Calculated properties

| Compound | Space group | System | Method | Remark | Result |
|---|---|---|---|---|---|
| PbTiSe₃ | Pm-3m | - | PBEsol | - | reflectance at 589 nm 52.33 %; refractive index at 589 nm 2.615; extinction coefficient at 589 nm 2.979 |
| BaIrPb | P4/nmm | at p = 6 GPa | r²SCAN | - | reflectance at 589 nm 51.57 %; refractive index at 589 nm 3.025; extinction coefficient at 589 nm 2.964; refractive index at 193 nm 1.832; extinction coefficient at 193 nm 1.919 |
| WC-type ruthenium monoboride | - | at p = 6 GPa | PBEsol | - | reflectance at 589 nm 44.54 %; refractive index at 589 nm 3.620; extinction coefficient at 589 nm 2.183; refractive index at 193 nm 2.354; extinction coefficient at 193 nm 2.037 |
| Ta₂Mo₅ | R-3m | - | PBEsol | - | reflectance at 589 nm 60.49 %; refractive index at 589 nm 3.761; extinction coefficient at 589 nm 3.925; refractive index at 193 nm 0.990; extinction coefficient at 193 nm 3.079 |
| FeV₂Si₂ | P4/mbm | - | r²SCAN | doubtful: two programs disagree under PBEsol | reflectance at 589 nm 50.69 %; extinction coefficient at 589 nm 2.887 |
| Ti4RuAu | P4/mmm | +1.2% uniaxial strain along [001] | PBEsol | - | reflectance at 589 nm 62.05 %; refractive index at 589 nm 3.709; extinction coefficient at 589 nm 4.113; refractive index at 193 nm 1.158; extinction coefficient at 193 nm 2.417 |
| LuCuCoP₂ | I-4m2 | - | PBEsol | - | reflectance at 589 nm 48.12 %; extinction coefficient at 589 nm 2.671; refractive index at 193 nm 2.116; extinction coefficient at 193 nm 2.076 |
| Nb4W5Mo | P4/mmm | - | PBEsol | - | reflectance at 589 nm 58.04 %; refractive index at 193 nm 0.997; extinction coefficient at 193 nm 3.152 |